DFT results

dried non-crystalline SiO2 with strained, surface-exposed Si and free OH at an areal density of 1.4 nm⁻², N atom (in C6H18MoN3; bonded to 2 C and Mo; one of 3 alike) of reacted Mo(NMe2)4 (split into C6H18MoN3 (on O) and C2H6N (on Si)), adsorbate coverage of 0.69 per nm² by r2SCAN+rVV10 (remark: one small patch, and a learned potential made the glass; the surface is metastable, as it has a lower form; other products may be lower) → bond length N-C 1.45 Å, bond length N-Mo 1.93 Å, height above the adsorbate-free surface's top heavy atom 1.7 Å
4H-SiC (P63mc), interstitial N next to interstitial N, 4H polytype, charge -2, Cs symmetry by RPBE at r2SCAN's lattice (remark: further local modes may be missing) → bond length N-C (the shortest at the defect) 1.438 Å, bond length N-C (the 2nd shortest at the defect) 1.439 Å